First-principles data

compound & method & heat of reaction ΔH at 298 K [kJ/mol] \\
\hline
gas-phase reaction Si(CH$_3$)$_4$ + N$_2$H$_4$ → Si(CH$_3$)$_3$(NHNH$_2$) + CH$_4$ & PW6B95-D3(BJ)//ωB97X-D3(BJ) & -61.4 \\